Simulation summary

crystal, space group, case, functional, remark, result
orthorhombic AuInSb2, Cmmm, -, HSE06 hybrid DFT, -, density of states within about 0.2 eV of the Fermi energy 0.477 states/eV per atom
cubic MgNi4Sc, F-43m, -, vdW-DF-C09, -, ΔHf -0.4 eV atom⁻¹
monoclinic Be2Li3NaSTe3, Cm, -, r²SCAN+rVV10, -, ΔHf -0.9 eV atom⁻¹
monoclinic Pt3Ti2, C2/m, -, HSE06 hybrid DFT, -, minimum optical phonon frequency ω_min at the Γ point (imaginary modes negative) 86.52 cm-1
Cd2SCl2, P-3m1, -, PET-OMAD-S+D3(BJ) (machine-learned potential), -, mean atomic volume 22 Å³ per atom
tetragonal CaCdCs2Sb2, P-4m2, -, r2SCAN meta-GGA, -, mh* (harmonic average over directions) 0.642 m₀
Be2ZnHgS4, P-42m, +1% biaxial strain in the (001) plane, AK13, -, "relative permittivity εr (electronic contribution, averaged over directions) 5.287; long-wavelength index of refraction (isotropic average) 2.299; ne − no 0.044"
In5PSb4, R3m, -1.5% biaxial strain in the (0001) plane, r2SCAN meta-GGA, -, εzz (z normal to the (0001) plane) 0.892 %
orthorhombic CdPd2Pt2, Immm, -, DFT (PBEsol), -, Debye temperature (elastic) 269.6 K
Ca2Pt5AuAl4, Cmmm, -0.75% uniaxial strain along [001], DFT (PBEsol), -, maximum distance from Au to its first-shell neighbors 2.798 Å; mean transverse strain ε_trans 0.231 %
stannite Cu2HgSiTe4, I-42m, -, HSE06 hybrid DFT, -, calculated Eg^dir 0.831 eV
trigonal Al5As3InSb3, P3m1, -1% (11-20) biaxial strain, DFT (PBEsol), -, minimum optical phonon frequency ω_min at the Γ point (imaginary modes negative) 31.44 cm-1
Cu3Rh2Pt, P3m1, -, MS2, -, mean atomic volume 13 Å³ per atom
tetragonal Bi2O2Te, I4/mmm, -, r2SCAN meta-GGA, without LO-TO splitting, highest Γ-point phonon frequency 392 cm-1
orthorhombic Mo2N4TaW, Amm2, -, DFT-LDA, doubtful: it includes the strain energy of another functional's geometry, energy relative to the composition-weighted average of Mo3WN4 and Ta3WN4 in their P-6m2 forms -4.969 meV/atom
Mg3ZnSi2O8, P-3m1, -, r2SCAN meta-GGA, -, ΔHf -2.8 eV atom⁻¹
tetragonal Al2SiTe, I-42d, -, r2SCAN meta-GGA, without LO-TO splitting, highest Γ-point phonon frequency 470 cm-1
LaCu, R-3m, -, rSCAN, -, density of states within about 0.2 eV of the Fermi energy 1.191 states/eV per atom
monoclinic Hg2PbS5SeZn3, Cm, -, r²SCAN-L, doubtful, mh* (harmonic average over directions) 0.739 m₀
ScAsSSe3, P1, -, r2SCAN meta-GGA, -, calculated band gap Eg 0.9 eV
tetragonal Ba2IrO4, I4/mmm, -1.5% uniaxial deformation along [110], DFT (PBEsol), -, mean atomic volume 15 Å³ per atom
tetragonal BaCa2LiSr, P4/mmm, -, DFT (PBEsol), without LO-TO splitting, highest Γ-point phonon frequency 320 cm-1
cubic Ge3Pb5, P-43m, -, PET-OMAD-S (machine-learned potential), -, minimum optical phonon frequency ω_min at the Γ point (imaginary modes negative) 14.35 cm-1
orthorhombic Cu2HgSe2SnTe2, Fmm2, +1% uniaxial deformation along [010], SevenNet-0 (machine-learned potential), without LO-TO splitting, highest Γ-point phonon frequency 176 cm-1